## InGaAlP3 [P3m1, trigonal]
GGA-PBEsol results
formation energy: -0.37 eV per atom